Computed values

bare r-TiO2(110) (r = rutile), reaction Ti(tfac)4* + 4 H* (on O) → Ti vacancy holding 4 H + Ti(tfac)4(g) (tfac = trifluoroacetylacetonate) at a top Ti atom (originally bonded to 5 O), in-plane supercell area: 1.15 nm2 by ωB97M-V//r2SCAN+rVV10 (remark: not checked against measurements; crowded by its periodic images; sensitive to the slab's thickness) -> desorption energy of the etch product 3.29 eV
Al(iPr-amd)I adsorbed on Al/Cu-terminated θ-CuAl2(101), iPr-amd: N,N'-diisopropylacetamidinate by optB88-vdW//rev-vdW-DF2 (remark: the same calculation in rev-vdW-DF2 missed its lab check) -> formation energy (against Al(s), CH4(g), NH3(g), HI(g) and H2(g)) 2.82 eV
the reaction CH2C(C)CH2* → CH2C(C)CH* + H* on Al-terminated RuAl(100) precovered with 1.9 tmm per nm², 1.07 nm² cell, tmm: trimethylenemethane by r2SCAN+rVV10//rev-vdW-DF2 (remark: the same calculation in rev-vdW-DF2 missed its lab check on clean surfaces' barriers) -> reverse activation barrier from the separately adsorbed products 0.38 eV
a 4-layer stack of MoSi2N4 in AbBcBbA CaAbAaC AbBcBbA BcCaCcB stacking, sites lettered from the bottom, anions in capitals by rev-vdW-DF2 with spin-orbit coupling (remark: not checked against measurements) -> valence band maximum relative to the vacuum above (at Γ) -5.272 eV, share of the valence band maximum on layer 1 from the bottom 6 %, share of the valence band maximum on layer 2 from the bottom 87 %, share of the valence band maximum on layer 3 from the bottom 7 %, share of the valence band maximum on layer 4 from the bottom 0.00 %, conduction band minimum relative to the vacuum above (at K) -3.836 eV
C-site vacancy in the interface region of SiO2 on a 4H-SiC(1-100) substrate, in 4H-SiC, d = 1.2 Å from interface 2, site CN = 4 (Si) by HISS (remark: one site in one model; the carrier is trapped on other atoms nearby; involves a charge that breaks a bond of the interface's own; the same calculation in HSE06 missed its lab check) -> effective correlation energy U (charge -1) -0.42 eV
AlIr (Pm-3m), V_Al–Br complex, Br coordinated by 8 Ir and 6 Al, vacancy formation energy included, Br referenced to Br2 gas and removed Al to elemental Al by PBEsol on rescaled r2SCAN geometries (remark: not checked against measurements; the real crystal is probably full of vacancies, unlike this ideal one) -> solution energy (without zero-point energy) 5.96 eV, solution energy (with zero-point energy from r2SCAN) 5.98 eV
antipolar Pbca phase of HfO2 with Y and Mo substituted on 6.25% and 3.12% of the cation sites, respectively, fully relaxed, single Hf29Y2MoO64 SQS by r²SCAN (remark: not checked against measurements) -> shortest edge of the pseudocubic cell 5.021 Å, middle edge of the pseudocubic cell 5.078 Å, longest edge of the pseudocubic cell 5.239 Å
aqueous cleavage of the Si-C bond of SiF3-CH2SiH3 (a cluster model of SiC or SiCO) by HF with H3O⁺, associative route in 1 M pre-associated etchant with 3 extra explicit solvent waters by PBE0-D3(BJ)/SMD//B3LYP-D4 (remark: this method missed its lab check) -> Gibbs energy of the reactant complex relative to the separated reactants (25 °C) 30.9 kJ/mol, Gibbs energy of the first transition state relative to the separated reactants (Si-F forms and H transfer, 25 °C) 53.5 kJ/mol, Gibbs energy of the intermediate relative to the separated reactants (adduct, 25 °C) 45.1 kJ/mol, Gibbs energy of the second transition state relative to the separated reactants (Si-C breaks and H transfer, 25 °C) 152.4 kJ/mol, Gibbs energy of the product complex relative to the separated reactants (25 °C) -26.7 kJ/mol
a Ge vacancy near the interface of SiO2 on Si0.75Ge0.25(110) strained to Si, 2.6 Å into the Si0.75Ge0.25 from interface 2, at a site bonded to 4 Si by HSE (remark: one site in one model; the defect moves or rebonds away from this site) -> net spin moment (charge state 0) 0.00 μB, shortest distance across the vacancy, Si-Si (charge state 0) 2.51 Å
free-standing (-111) slab of monoclinic (P21/c) ZrO2 with 6 cation layers, 2 H2O adsorbed per face, 2 Gd for Zr and 1 O vacancy per 44 Å² cell, dopants in the middle layers by PBEsol on r2SCAN+rVV10 geometries (remark: not checked against measurements; sensitive to the arrangement of H) -> magnitude of the change on doping in the vacuum-level step 0.43 eV
germanium adatom on free-standing monolayer hexagonal BN by HSE -> most stable charge with Fermi level in mid gap 0.00 e, highest stable charge 1 e, lowest stable charge -1 e
(-111) facet of monoclinic HfO2, bare before replacement of O by 2 Cl at 3.1 nm⁻², recoil ejection of HfCl from the surface, outward-normal kick to the whole HfCl group incl. shared ligands, 4 Hf-O, 1 Hf-Cl and 1 Cl-Hf bonds to the surface, Hf 2.33 Å below the highest atom, 1.31 nm² cell, 0 K by HSE06 on r2SCAN geometries (remark: not checked against measurements) -> frozen-atom removal energy (to take neutral HfCl far away with every atom frozen) 19.66 eV
bixbyite In2O3 (Ia-3), phosphorus at an interstitial site, net charge +5 e by HSE06 (partly with r2SCAN force constants) + T-matrix (remark: not checked against measurements; the defect's scattering is probably a little low; a charged defect's resonance can depend on the cell's size; rough, as an atom is too loosely held to be harmonic) -> lowest resonant phonon-scattering frequency (sharp or broad, from the scattering phase shifts) 1.3 THz
diffusion of the pair of substitutional Si and a vacancy on Ta sites along the (10-12) twin boundary in WC-type TaN by r²SCAN (remark: not checked against measurements; not relaxed in its magnetic state) -> migration barrier in the easiest direction minus the bulk's -0.29 eV, migration barrier in the easiest direction minus the bulk's, plus the segregation energy -1.81 eV
Q³ α-cristobalite SiO2(101) surface (4.9 SiOH nm⁻²), band of the antisymmetric C-H stretch of CH3 bonded to C (the higher in wavenumber of 2 such; one mode per cell) at the reacting site after the step O-MoCl4* + BEt3 → O-MoEtCl3* + BEt2Cl (earlier: MoCl5 binds at O-H and loses Cl as HCl), slab model with a cell area of 1.6 nm² by r2SCAN+rVV10 (remark: such values missed their lab check in r2SCAN+rVV10; the product may have lower forms) -> harmonic wavenumber 3090 cm-1, anharmonic wavenumber (Morse estimate) 2964 cm-1, harmonic wavenumber with D in place of H 2290 cm-1
Mo(CH2CHCHCH2)2* → Mo(CH2CHCHCH2)(CH2CHCHCH)* + H* on Mo(110) by rev-vdW-DF2 -> net Bader charge on the adsorbate in the transition state -2.36 e, zero-point correction to the forward barrier -0.15 eV
the gas-phase ion-pair formation e⁻ + MnCp(CO)(OH2) → Mn(CO)(OH2)⁺ + Cp⁻ + e⁻ by PBE0-D3(BJ)//ωB97X-D3(BJ) (remark: not checked against measurements; a ground state's spin is unsure) -> thermochemical threshold energy at 0 K 7.15 eV
Al (Fm-3m), Ru on Al's site by PBEsol on r2SCAN geometries (remark: not checked against measurements) -> solution energy (against bulk Ru) -1.49 eV
amorphous InGaZnO_x (In/Ga/Zn molar ratio 4/2/3), O atom (bonded to 2 In and 2 Ga; to 1 In and 2 Ga without the defect; 3.38 Å from the defect) at an O vacancy (charge 0; the missing O was bonded to 2 In and 1 Zn; nearest metals In at 1.8 Å, Zn at 2.0 Å, In at 2.1 Å, In at 3.5 Å and Ga at 3.5 Å) by r²SCAN (remark: such values missed their lab check; a learned potential made the glass) -> quadrupole coupling C_Q of ¹⁷O 3.04 MHz, field-gradient asymmetry η 0.77
single Zn-for-Ti substitution 0.4 Å under the mixed Si–Ti termination of TiSi(210), lattice parameters b < c < a by RPBE on rescaled rev-vdW-DF2 geometries (remark: the same calculation in rev-vdW-DF2 missed its lab check on pure metals) -> substitution energy (Zn taken from solid Zn, Ti returned to solid Ti) 1.37 eV, segregation energy (from the like site 5.1 Å deep, negative if this site is favored) -1.68 eV
amorphous In-Ga-Zn oxide (In:Ga:Zn = 10:1:1), Zn atom (neighbours O at 1.91, 2.02 and 2.03 Å; H at 1.54 Å; nearest metal Ga at 3.04 Å; 1.54 Å from the defect) at an O vacancy with one H 3.3 Å away (charge -1; as H on metal; the missing O was bonded to 2 Ga and 1 Zn; the metals nearest to the vacant site are Ga at 1.6 Å, In at 2.0 Å, Ga at 2.2 Å, Zn at 3.3 Å and In at 3.7 Å) by HSE06 on r2SCAN geometries (remark: such values missed their lab check; a learned potential made the glass; it may ionize in a larger cell; metals trap two of the electrons, and in HSE06 such forms are almost never as stable as charge +1; includes a lasting rearrangement of the glass) -> quadrupole coupling C_Q of ⁶⁷Zn 29.5 MHz, field-gradient asymmetry η 0.54
gaseous Mg(tBu)Cl, name: (tert-butyl)chloromagnesium by G0W0@ωB97X-D3(BJ)//ωB97X-D3(BJ) (remark: not checked against measurements) -> binding energy of occupied level 8 (counted from the highest, with levels of like energy grouped) 15.5 eV, binding energy of occupied level 9 (counted from the highest, with levels of like energy grouped) 17.8 eV, binding energy of occupied level 10 (counted from the highest, with levels of like energy grouped) 22.2 eV, binding energy of occupied level 11 (counted from the highest, with levels of like energy grouped) 23.8 eV, binding energy of occupied level 12 (counted from the highest, with levels of like energy grouped) 24.9 eV
a shorted capacitor of tetragonal (P4mm) BaTiO3 (001) on SrO-ended SrRuO3(001) and under Au(001), 17 cation planes thick, ending in TiO2, cubic perovskite SrRuO3 and fcc Au strained to fit the film, abrupt single-domain model, polarized away from the top interface, reached by spontaneous reversal from the opposite polarity, planes counted from the interface that the polarization points away from by r2SCAN+rVV10 (remark: not checked against measurements) -> density of states at the Fermi level in cation plane 1 0.051 per eV per cation, density of states at the Fermi level in cation plane 2 0.0024 per eV per cation, density of states at the Fermi level in cation plane 3 0.0046 per eV per cation, density of states at the Fermi level in cation plane 4 4.8e-05 per eV per cation, density of states at the Fermi level in cation plane 5 0.00032 per eV per cation, density of states at the Fermi level in cation plane 6 2.1e-06 per eV per cation
gallium zinc oxide (amorphous, 1 Ga per 2 Zn), Ga atom (with a share of the trapped electrons; neighbours O at 1.93, 1.96 and 2.01 Å; nearest metal Zn at 2.57 Å; 1.7 Å from the defect) at an O vacancy holding one H (charge -1; as H on metal; the missing O was bonded to 1 Ga and 3 Zn; nearest metals Zn at 1.3 Å, Ga at 1.7 Å, Zn at 2.0 Å, Zn at 2.1 Å and Zn at 3.2 Å) by r²SCAN (remark: such values missed their lab check; a learned potential made the glass; it may ionize in a larger cell; metals trap two of the electrons, and in HSE06 such forms are almost never as stable as charge +1) -> quadrupole coupling C_Q of ⁷¹Ga -28.0 MHz, field-gradient asymmetry η 0.42
O on N's site with added H near the interface of Al2SiO5 on GaN(0001), 4.1 Å into the GaN from its (0001) gallium-face interface with Al2SiO5 (interface 1) by r²SCAN (remark: one site in one model; not checked against measurements) -> binding energy (positive if bound) relative to a free H atom (charge +1 before and after) -0.20 eV, binding energy (positive if bound) relative to a free H atom (Fermi level at the CBM of GaN) 1.44 eV
bare GeO2(110) in the rutile structure, ordered monolayer of the thiol C8H18S (R-SH → RS* + H*, R = octyl, H* on a surface anion), grafting density 2.8 molecules/nm², 1 per simulation cell by rev-vdW-DF2 (remark: this kind of calculation missed its lab check; sensitive to the slab's thickness) -> monolayer thickness (from the uncoated surface's top atom to the molecules', not counting H) 6.7 Å
indium gallium oxide (amorphous, 1 In per 2 Ga), O atom (bonded to 1 In and 2 Ga at 1.86 to 2.08 Å), sample 4, generated by quenching, no defect introduced by r²SCAN (remark: such values missed their lab check; a learned potential made the glass) -> quadrupole coupling C_Q of ¹⁷O 4.16 MHz, field-gradient asymmetry η 0.23
one Cl atom on free-standing monolayer 1H-WS2 with two S vacancies, one in each face and as close as they can be by rev-vdW-DF2 on r2SCAN+rVV10 geometries (remark: r2SCAN+rVV10 missed the one such barrier measured; bonds of the sheet break open; the atom probably desorbs more easily than it passes; partly strain, at r2SCAN+rVV10's lattice constant) -> barrier to pass through the sheet from where it lands 3.93 eV
CH3CH(CH3)NCHCHNC(CH3)CH3 adsorbed on Ni/Si-terminated NiSi(010) (axes b < a < c) by rev-vdW-DF2 -> shortest bond from adsorbate C to surface Si 1.98 Å, shortest bond from adsorbate N to surface Si 1.73 Å, shortest bond from adsorbate C to surface Ni 2.17 Å, longest C-C bond length within the adsorbate 1.54 Å, longest C-N bond length within the adsorbate 1.50 Å
3C-CSi (F-43m), lithium substitutional on carbon, defect charge +1, spin moment 2 μB, off-center Li in a vacancy-interstitial-like configuration by r²SCAN (remark: rough, as a distortion around the defect is nearly unstable) -> on-site force constant of Li (softest direction) 6.7 eV/Å², on-site force constant of Li (intermediate direction) 12.0 eV/Å², on-site force constant of Li (stiffest direction) 12.2 eV/Å²
clean Si0.5Ge0.5(100) p(2x2) slab with tilted dimers, one impact of a neutral 50 eV Ar atom, impacting along the normal, in-plane distances 0.80 Å from the uppermost Ge and 1.81 Å from an Ge 1.5 Å below the top, at 0 K by r²SCAN (remark: not checked against measurements; not converged with the k-mesh; one trajectory, not a mean) -> lasting energy change (of the relaxed slab and whatever left it, at rest, over the untouched slab and the free projectile) 12.70 eV
second activated complex formed when an aqueous HF2⁻ ion cleaves the titanium–oxygen bond of the TiO2 model compound Ti(OH)3-OTi(OH)3, 4 further explicit waters, etchant at 1 mol/L, a path on which the metal first binds the new group; at this point: Ti-F forms by B3LYP-D4/C-PCM -> Ti-O distance (bond to the leaving group) 1.900 Å, magnitude of the imaginary frequency 72 cm-1, Ti-F distance (forming bond) 2.767 Å, angle between the forming bond and the bond to the leaving group 81 degrees